At the GW (G0W0 from r²SCAN) level, AlBP2 in Pmn21 shows a calculated E_g (direct) of 1.541 eV. At the r2SCAN level, F6NaRb2Tl in R-3 (-0.75% biaxial strain in the (0001) plane) shows an ε_⊥ (normal to the (0001) plane) of 0.767 %.